Calculated properties

gas-phase NH3⁺ formation via e⁻ + Ni(CO)2(NH3) → Ni(CO)2 + NH3⁺ + 2e⁻ by B2GP-PLYP-D3(BJ)//ωB97X-D3(BJ) (remark: not checked against measurements) => thermochemical threshold E_th(0 K) 11.27 eV
the gas-phase dissociative electron attachment e⁻ + Zr(SiH3)Cl3 → ZrCl3 + SiH3⁻ by B2GP-PLYP-D3(BJ)//ωB97X-D3(BJ) (remark: not checked against measurements) => thermochemical threshold E_th(0 K) 1.17 eV